{"compound": "Al5InN6", "space_group": "P3m1, #156", "system": "O on the N site (ON) (site 4 of 6), 1 in 24", "method": "GGA-PBEsol", "calculated widest gap near the Fermi level [eV]": 0.966, "calculated gap between filled and empty levels [eV]": 0.000}
{"compound": "SnPb2Br2I4", "space_group": "P3m1, #156", "system": "neutral Pb vacancy (VPb) (next to 3 Br and 3 I), 36-atom cell", "method": "PBE+D3(BJ)", "calculated widest gap near the Fermi level [eV]": 1.963, "calculated gap between filled and empty levels [eV]": 0.000}
{"compound": "HfSeS", "space_group": "Cm, #8", "system": "Sb on the Se site (SbSe) (site 1 of 2), 5.56% Sb", "method": "GGA-PBE", "calculated widest gap near the Fermi level [eV]": 0.282, "calculated gap between filled and empty levels [eV]": 0.000}
{"compound": "SiC", "space_group": "P3m1", "method": "optB88-vdW", "calculated widest gap near the Fermi level [eV]": 1.898, "calculated gap between filled and empty levels [eV]": 1.898, "expt.": "SiC (4H, P63mc): band gap = 3.2 eV (298 K)"}
{"compound": "Sb2Te3", "space_group": "R-3m, #166", "method": "r2SCAN+rVV10", "calculated widest gap near the Fermi level [eV]": 0.272, "calculated gap between filled and empty levels [eV]": 0.272, "expt.": "band gap = 0.3 eV (tetradymite, 298 K)"}
{"compound": "ZrO2", "space_group": "Pca21", "system": "neutral O vacancy (3-fold site), 24-atom cell", "method": "r²SCAN", "calculated widest gap near the Fermi level [eV]": 2.898, "calculated gap between filled and empty levels [eV]": 1.144, "expt.": "undoped ZrO2 (phase not stated): band gap = 5.8 eV"}
{"compound": "Si2GeN4", "space_group": "P2_1/m, #11", "system": "neutral N vacancy (VN) (site 4 of 4), 28-atom cell", "method": "mBJ", "calculated widest gap near the Fermi level [eV]": 1.787, "calculated gap between filled and empty levels [eV]": 0.000}
{"compound": "SbTiNbO6", "space_group": "P-1, #2", "system": "N on the O site (NO) (site 4 of 6), 8.33% N", "method": "HSE03", "calculated widest gap near the Fermi level [eV]": 1.720, "calculated gap between filled and empty levels [eV]": 1.720, "net spin moment of the cell [μB]": 1, "largest spin moment on one atom [μB]": 0.574}
{"compound": "ZnSiO3", "space_group": "C2/m, #12", "method": "HSE06@PBE", "calculated widest gap near the Fermi level [eV]": 4.825, "calculated gap between filled and empty levels [eV]": 4.825}
{"compound": "CdZnSnO4", "space_group": "Pmc21", "system": "N substituting for O (site 1 of 4), 6.25% N", "method": "r2SCANh", "calculated widest gap near the Fermi level [eV]": 0.886, "calculated gap between filled and empty levels [eV]": 0.886, "largest spin moment on one atom [μB]": 0.627}
{"compound": "Sc2CdS4", "space_group": "I-4, #82", "system": "Zn on the Sc site (ZnSc) (site 2 of 2), 1 in 10", "method": "HSEsol", "calculated widest gap near the Fermi level [eV]": 2.943, "calculated gap between filled and empty levels [eV]": 0.353, "net spin moment of the cell [μB]": 1, "largest spin moment on one atom [μB]": 0.126, "expt.": "undoped Sc2CdS4 (spinel, Fd-3m): band gap = 2.3 eV"}
{"compound": "zinc-blende InAs", "space_group": "F-43m, #216", "system": "Al on the In site (AlIn), 1 in 16", "method": "PBEsol0", "calculated widest gap near the Fermi level [eV]": 1.033, "calculated gap between filled and empty levels [eV]": 1.033, "expt.": "undoped InAs (zincblende, F-43m): band gap = 0.35 eV (298 K, direct)"}
{"compound": "LaIn2N3", "space_group": "P-3m1", "system": "neutral La vacancy, 24-atom cell", "method": "HSEsol", "calculated widest gap near the Fermi level [eV]": 0.414, "calculated gap between filled and empty levels [eV]": 0.000, "largest spin moment on one atom [μB]": 0.395}
{"compound": "ordered Mg0.5Cd0.25Zn0.25O", "space_group": "P4mm, #99", "method": "vdW-DF", "calculated widest gap near the Fermi level [eV]": 0.703, "calculated gap between filled and empty levels [eV]": 0.703}
{"compound": "MgSeO", "space_group": "R3, #146", "system": "N on the O site (NO) (site 2 of 2), 1 in 8", "method": "LAK", "calculated widest gap near the Fermi level [eV]": 1.332, "calculated gap between filled and empty levels [eV]": 0.000}
{"compound": "Al3Ga2InN6", "space_group": "Cm, #8", "system": "neutral Ga-on-Al antisite (GaAl) (site 1 of 3), 36-atom cell", "method": "PBE0@PBE", "calculated widest gap near the Fermi level [eV]": 3.779, "calculated gap between filled and empty levels [eV]": 3.779}